First-principles data

* Ga2Cu2ScMg [P-3m1]: HSE06 density of states within about 0.2 eV of the Fermi level 0.344 states/eV per atom
* Zn4Ni5Cr [P4/mmm], (1 1 0) surface, d_slab = 3.6 Å: PBEsol density of states within about 0.2 eV of the Fermi level 0.911 states/eV per atom
* Ti2ZrHfAs2 [I4mm], (1 0 0) surface, d_slab = 5.6 Å: r²SCAN+SOC density of states within about 0.2 eV of the Fermi level 1.251 states/eV per atom
* IrMo [P4/mmm], (1 0 1) surface, d_slab = 8.9 Å: HISS+SOC density of states within about 0.2 eV of the Fermi level 0.568 states/eV per atom
* HfBaAs2 [R-3m], (11-20) surface, d_slab = 6.0 Å: mBEEF density of states within about 0.2 eV of the Fermi level 0.560 states/eV per atom
* Pd7ScGe2, (100) slab, ~8 Å thick, indexed on the ordered crystal's axes, outermost Pd replaced by Cu: BEEF-vdW (remark: doubtful: the cells may differ in a second way, such as a distortion that only some of them made, so their differences needn't come from the stated change) density of states within about 0.2 eV of the Fermi level 0.430 states/eV per atom
* Co2TaB4 [Immm], (0 0 1) surface, d_slab = 6.2 Å: r²SCAN density of states within about 0.2 eV of the Fermi level 0.646 states/eV per atom
* InAu [Cmcm], (0 0 1) surface, d_slab = 6.4 Å: PBEsol density of states within about 0.2 eV of the Fermi level 0.473 states/eV per atom
* VZnO3 [Pnma], (0 0 1) surface, d_slab = 10.1 Å: PBEsol density of states within about 0.2 eV of the Fermi level 0.335 states/eV per atom, spin polarisation near the Fermi level 99.17 %, largest spin moment on one atom 1.143 μB
* ZrS [P4/nmm], (1 0 0) surface, d_slab = 5.4 Å: r²SCAN (remark: doubtful: the cell's symmetry or starting geometry may have kept it from a lower structure) density of states within about 0.2 eV of the Fermi level 0.960 states/eV per atom
* PtMg2SrGe [I4mm]: SG4 density of states within about 0.2 eV of the Fermi level 0.459 states/eV per atom
* Ni5SiSe2 [I4/mmm], sheet, 2 layers: r²SCAN+D3(BJ) density of states within about 0.2 eV of the Fermi level 0.548 states/eV per atom
* InHf2C [R3m], (11-20) surface, d_slab = 4.9 Å: HSE06 density of states within about 0.2 eV of the Fermi level 0.518 states/eV per atom
* NiCu5 [P-3m1], (10-10) surface, 6.5 Å film: r²SCAN density of states within about 0.2 eV of the Fermi level 0.454 states/eV per atom, spin polarisation near the Fermi level -23.50 %, largest spin moment on one atom 0.616 μB
* InZnSr4, (110) slab, approximately 8 Å thick, with Cd on the outermost In sites: PBEsol density of states within about 0.2 eV of the Fermi level 0.877 states/eV per atom
* Au2Pd [R-3m]: PBEsol density of states within about 0.2 eV of the Fermi level 0.435 states/eV per atom
* Cu4Ti3Si2 [P-62m]: HSE06 density of states within about 0.2 eV of the Fermi level 0.329 states/eV per atom
* Au5Ti3 [P4/mmm], (1 1 0) surface, d_slab = 4.8 Å: HISS density of states within about 0.2 eV of the Fermi level 0.290 states/eV per atom, spin polarisation near the Fermi level -26.89 %, largest spin moment on one atom 1.587 μB
* Ag2ZrHf, (110) slab, film thickness ~7 Å: mBEEF density of states within about 0.2 eV of the Fermi level 0.795 states/eV per atom
* AlNiPdHf [P-3m1], (11-20) surface, d_slab = 10.4 Å: HSE06 density of states within about 0.2 eV of the Fermi level 0.420 states/eV per atom
* CuNb2CS2 [P3m1], (11-20) surface, d_slab = 10.0 Å: LDA density of states within about 0.2 eV of the Fermi level 0.389 states/eV per atom
* CrCaO3, (001) slab, approximately 8 Å thick, with S on the outermost O sites: r²SCAN density of states within about 0.2 eV of the Fermi level 0.349 states/eV per atom, spin polarisation near the Fermi level 100 %, largest spin moment on one atom 2.634 μB
* AlW2V3 [P4/mmm], (1 0 1) surface, d_slab = 11.7 Å: r²SCAN density of states within about 0.2 eV of the Fermi level 0.865 states/eV per atom
* VTiC [I-4m2], (1 0 0) surface, d_slab = 8.2 Å: WC density of states within about 0.2 eV of the Fermi level 0.700 states/eV per atom